DFT results

Crystal	Symmetry	Case	Functional	Remark	Result
tetragonal Ca₂ZrPt₃Ge₄	P4̄m2, No. 115	point defect V_Pt[0] (5-fold site), 30 atoms/cell	r²SCAN	-	average displacement of first-nearest-neighbor atoms away from the defect site -0.148 Å; largest displacement magnitude among host-lattice atoms 0.209 Å
Fe2ZrO5	Cmcm	neutral Fe vacancy, 48-atom cell	r²SCAN	-	average displacement of first-nearest-neighbor atoms away from the defect site 0.180 Å; largest displacement magnitude among host-lattice atoms 0.380 Å
tetragonal Ti₂Ru	P4/mmm, No. 123	point defect V_Ti[0] (13-fold site), 24 atoms/cell	r²SCAN	-	average displacement of first-nearest-neighbor atoms away from the defect site 0.016 Å; largest displacement magnitude among host-lattice atoms 0.090 Å
NbPt12Al3	P4/mmm	neutral Pt vacancy (site 4 of 5), 32-atom cell	r²SCAN	-	average displacement of first-nearest-neighbor atoms away from the defect site -0.062 Å; largest displacement magnitude among host-lattice atoms 0.174 Å
trigonal GaAlTeSe	P3m1, No. 156	point defect Se_Ga[0] (next to 1 Al and 3 Te), 48 atoms/cell	r2SCAN+D3(BJ)	-	average displacement of first-nearest-neighbor atoms away from the defect site 0.190 Å; largest displacement magnitude among host-lattice atoms 0.583 Å
Ti2Co2Cu2GaAl	P-4m2	neutral Ga-on-Cu antisite, 32-atom cell	r²SCAN	-	average displacement of first-nearest-neighbor atoms away from the defect site 0.050 Å; largest displacement magnitude among host-lattice atoms 0.067 Å
triclinic LaRhZn₁₁	P1̄, No. 2	point defect V_Zn[0] (next to 2 La, 1 Rh and 9 Zn), 26 atoms/cell	r²SCAN	-	average displacement of first-nearest-neighbor atoms away from the defect site -0.034 Å; largest displacement magnitude among host-lattice atoms 0.232 Å
orthorhombic WMo₃Se₄Te₄	Pmm2, No. 25	point defect V_Te[0] (next to 3 Mo), 24 atoms/cell	r2SCAN+rVV10	-	average displacement of first-nearest-neighbor atoms away from the defect site -0.075 Å; largest displacement magnitude among host-lattice atoms 0.106 Å
monoclinic In₄AlN₅	Cm, No. 8	point defect V_N[0] (site 5 of 5), 30 atoms/cell	r²SCAN	doubtful: the result may have an error that comes from the set-up or the analysis	average displacement of first-nearest-neighbor atoms away from the defect site 0.258 Å
triclinic Pt₅Cu₄	P1, No. 1	point defect V_Pt[0] (site 2 of 5), 36 atoms/cell	r²SCAN	-	average displacement of first-nearest-neighbor atoms away from the defect site -0.054 Å; largest displacement magnitude among host-lattice atoms 0.117 Å
monoclinic Ti₆N₅	C2/m, No. 12	point defect V_N[0] (site 1 of 3), 33 atoms/cell	r²SCAN	-	average displacement of first-nearest-neighbor atoms away from the defect site 0.044 Å; largest displacement magnitude among host-lattice atoms 0.063 Å
tetragonal TaSn₂	I4/mcm, No. 140	point defect Sn_Ta[0], 24 atoms/cell	r²SCAN	-	average displacement of first-nearest-neighbor atoms away from the defect site 0.125 Å; largest displacement magnitude among host-lattice atoms 0.189 Å